DFT results

compound & space group & case & method & remark & result \\
\hline
RuCl2(CO)3* + AlH3* -> RuCl(CO)3* + AlH3Cl* on Al-terminated RuAl (100) & - & - & optB88-vdW//rev-vdW-DF2 & this method puts whole depositions too far uphill & ΔE$_{rxn}$ (species adsorbed separately) -1.02 eV \\
lone W ad-atom on Ru(10$\bar{1}$0) & - & - & transition-state theory on r2SCAN+rVV10 with PBEsol's prefactor & this method missed its lab check on barriers; the slab's magnetism may be an artefact & surface-diffusion hop rate per path, lowest-barrier direction, 25 °C 5500 s⁻¹; surface-diffusion hop rate per path, lowest-barrier direction, 100 °C 320000 s⁻¹; surface-diffusion hop rate per path, lowest-barrier direction, 250 °C 3.2e+07 s⁻¹; surface-diffusion hop rate per path, lowest-barrier direction, 400 °C 4.1e+08 s⁻¹ \\
TiAl$_{3}$ & #139 & tI8 (D0_22) structure, exact stoichiometry & RPBE + transition-state theory with r2SCAN vibrations & the same calculation in r2SCAN missed its lab check on diffusion in compounds & Arrhenius activation energy of the basal-plane mass-transport diffusion coefficient of complete formula units (not a tracer coefficient) at 300 °C 3.90 eV; common logarithm of the basal-plane net-transport diffusivity (not the tracer value) of whole formula units in cm²/s at 100 °C -52.1; common logarithm of the basal-plane net-transport diffusivity (not the tracer value) of whole formula units in cm²/s at 300 °C -33.7; common logarithm of the basal-plane net-transport diffusivity (not the tracer value) of whole formula units in cm²/s at 400 °C -28.6 \\
a-Al$_{2}$O$_{3}$ with an OH site density of 7.2 sites/nm² & - & MoF6 adsorbed on a full inhibitor layer of acetic acid (bound by AcOH + OH* → C2H3O2* + H2O; 5.4 per nm²), less one molecule per cell,, simulation cell cross-section 1.11 nm² & optB88-vdW//r2SCAN+rVV10 & not checked against measurements; one patch of a glass that a learned potential made; the reference layer relaxed to a lower form; the slab has a lower form & adsorption energy for molecular (undissociated) adsorption, negative if favourable -0.65 eV \\